DFT results

1. Mg3MoN4 in C2/m, (100) surface, 9.0 Å film: TASK computed band gap 3.11 eV
2. Cr2S4Zr, (001) surface slab, about 11 Å thick (on the ordered crystal's own axes): r2SCAN net magnetic moment 1.01 μB/atom
3. Ga5MnSc6 in Immm, Zr at the Sc position (next to 6 Ga, 2 Mn and 6 Sc), 1 in 12: r²SCAN+SOC density of states within about 0.4 eV of the Fermi level 0.359 states/eV per atom
4. IrPTe in Pbca, (001) surface, 18.3 Å film: HSE06 electron affinity 4.09 eV
5. BaP2Pt2 in I4/mmm, neutral P self-interstitial, 25-atom cell, from the pure elements: LDA (remark: doubtful: it includes the strain energy of another functional's geometry) formation energy 0.93 eV
6. W5Al6 in Cmmm: MS-PBEl density of states within about 0.4 eV of the Fermi level 0.531 states/eV per atom
7. F3O4PSn3 in P1, S at the O position (1-fold site), 1 in 12: LDA (remark: doubtful: it includes the strain energy of another functional's geometry) substitution energy 3.47 eV
8. Co2Mg3ScY in C2/m: PBEsol density of states within about 0.4 eV of the Fermi level 0.824 states/eV per atom, energy of mixing from Mg3Y2Co2 and Mg3Sc2Co2 in the Cmmm structure 13.02 meV/atom
9. Ag2CuSnTe4 in I-42m, neutral H interstitial defect, 32-atom cell: r2SCAN largest shift of a host atom 0.632 Å
10. C2Hf4N3Zr in I4mm, neutral antisite C on the N sublattice (site 3 of 3), 50-atom cell, from the pure elements: r2SCAN formation energy 1.18 eV
11. Mo2STe3 in P-6m2, Fe substituting for Mo (site 1 of 3), 1 in 12: rVV10 substitution energy 2.37 eV
12. Pt3TeS2Se3 in Cm, sheet, 2 layers: HSE06+D3(BJ) computed band gap 1.06 eV
13. FeAl6 in Cmcm, Sn substituting for Fe, 1 in 4: HSE06 density of states within about 0.4 eV of the Fermi level 0.333 states/eV per atom
14. S2SnZn, In at the Zn position in a sheet, 1 in 8: HSE06 (remark: doubtful) ionization energy 5.25 eV
15. O12UY6 in R-3, neutral Li interstitial defect, 38-atom cell: GAM net spin moment of the cell 1 μB, largest spin moment on one atom 0.598 μB
16. ordered Cd0.25Zn0.75S0.75Te0.25 in Cm, (010) facet, 9.9 Å film: r2SCAN computed band gap 2.17 eV
17. PdWP2 in P63/mmc, (10-10) surface, 11.8 Å film: PBEsol computed band gap 0.00 eV
18. CoAgCu2 in R3m, (11-20) surface, 3.9 Å film: PBEsol+DMFT largest lasting moment of a d shell in the paramagnet 1.688 μB, largest instantaneous moment of a d shell 1.875 μB, mass enhancement of the quasiparticles 6.056
19. Fe5Ni, (010) surface slab, about 15 Å thick ({110} on the underlying cubic axes), with Cr for the outermost Fe: PBEsol (remark: doubtful) mean distance to the nearest neighbour 2.402 Å, height between the outermost atoms 13.37 Å, distance from a replaced site to the nearest atom of the rest of the film 2.388 Å
20. Al4AuRu3 in Pmmm, Ga at the Al position (next to 6 Al and 8 Ru), 1 in 16: r2SCAN density of states within about 0.4 eV of the Fermi level 0.240 states/eV per atom
21. ordered W0.75Mo0.25 in I4/mmm, (100) facet, 4.5 Å film: PBEsol (remark: doubtful) density of states within about 0.2 eV of the Fermi level 0.930 states/eV per atom
22. CuGeSr in P-6m2: PBEsol (remark: doubtful) density of states within about 0.4 eV of the Fermi level 0.573 states/eV per atom
23. Ti3GaAl2 in C2/m, (100) surface, 16.9 Å film: PBEsol work function 4.02 eV
24. AsO3Sb, neutral antisite As on the Sb sublattice in a sheet, 30-atom cell: HSE06 (remark: doubtful) ionization energy 6.74 eV